formula, symmetry, case, method, remark, formation energy [eV]
HfZr₃NbN₅, R3m, "neutral point defect Oᵢ, 30-atom simulation cell, with respect to the elemental phases", hybrid DFT (HSE06), doubtful: it includes the strain energy of another functional's geometry, -0.7
Sc7NiCl12, R-3, "neutral Sc interstitial, 40-atom cell, from the pure elements", DFT (r2SCAN), -, 1.3
Y3SeS2, P-3m1, "neutral S interstitial, 24-atom cell, from the pure elements", MS-B86bl, doubtful: it includes the strain energy of another functional's geometry, 1.5
RbO₈, P4/mmm, "neutral point defect Liᵢ, supercell size: 36 atoms, chemical potential limit: Rb-rich", DFT (r2SCAN), doubtful: it includes the strain energy of another functional's geometry, -2.1
Sr₂Zn₃O₅, Immm, "neutral point defect V_O (site 3 of 3), 50-atom simulation cell, with respect to the elemental phases", SevenNet-l3i5 (machine-learned potential), -, 3.6
Sr₂Bi₂O₅, P2₁/c, "neutral point defect Bi_Sr, 36-atom simulation cell, with respect to the elemental phases", DFT-PBEsol, -, 5.2
Fe₅Co₂Ni, I4/mmm, "neutral point defect V_Fe (next to 8 Fe), 32-atom simulation cell, with respect to the elemental phases", MACE-MPA-0 (machine-learned potential), -, 1.8
Ti₅Pt₄NiGe₅, Cm, "neutral point defect V_Ge (site 2 of 5), 45-atom simulation cell, with respect to the elemental phases", DFT-PBEsol, doubtful, 4.3
Ti2Ir3Rh3, P-6m2, "neutral Ir-on-Rh antisite, 24-atom cell, from the pure elements", r²SCAN+rVV10, -, -0.1
Fe₃PtNi₄, R3̄m, "neutral point defect Fe_Pt, 32-atom simulation cell, with respect to the elemental phases", hybrid DFT (HSE06), doubtful: it includes the strain energy of another functional's geometry, 1.2
lead metastannate (PbSnO₃), C2/c, "neutral point defect V_O (site 2 of 3), 40-atom simulation cell, with respect to the elemental phases", DFT-PBEsol, -, 3.3
La₂YRh₄Sb₃, P4̄m2, "neutral point defect Oᵢ, 30-atom simulation cell, with respect to the elemental phases", DFT (r2SCAN), -, -4.1
CsTe₄, P2₁/c, "neutral point defect V_Cs, supercell size: 40 atoms, chemical potential limit: Cs-rich", rev-vdW-DF2, doubtful: it includes the strain energy of another functional's geometry, 3.1
ZnIn5Te8, C2, "neutral Te vacancy (site 4 of 4), 28-atom cell, from the pure elements", r²SCAN+D4, -, 0.4
WSeTe, Pmmn, "neutral Se vacancy, 24-atom cell, from the pure elements", rVV10, -, 2.9
Zr₂Se₃Te, -, "neutral point defect V_Te in a sheet, 36-atom simulation cell, with respect to the elemental phases", DFT-PBEsol, -, 1.7
PtInF₆, P1̄, "neutral point defect V_In, 32-atom simulation cell, with respect to the elemental phases", PET-OMAD-S (machine-learned potential), -, 3.3
RuNi₃Si₈, Fmmm, "neutral point defect V_Si (site 1 of 2), 24-atom simulation cell, with respect to the elemental phases", MS-PBEl, doubtful: it includes the strain energy of another functional's geometry, 1.8
ScHf₂Pt₂, P4/mbm, "neutral point defect Hf_Sc, 30-atom simulation cell, with respect to the elemental phases", DFT (r2SCAN), -, 0.3
Hf4AlC2Se, P-6m2, "neutral Se vacancy, 32-atom cell, from the pure elements", SCAN, doubtful: it includes the strain energy of another functional's geometry, 3.7
TiMnTe₄, P3̄m1, "neutral point defect V_Mn, 24-atom simulation cell, with respect to the elemental phases", DFT (LDA), doubtful: it includes the strain energy of another functional's geometry, 1.3
Zr5Ti3N8, P2/m, "neutral H interstitial, 32-atom cell, from the pure elements", MACE-MPA-0 (machine-learned potential), -, 1.1
GeSi8C, Imm2, "neutral Si vacancy (site 2 of 8), 50-atom cell, from the pure elements", PET-OMAD-S (machine-learned potential), -, 1.8
Ru5Ir, P-62m, "neutral Ru-on-Ir antisite, 36-atom cell, Ir-rich", r²SCAN+SOC, -, 0.2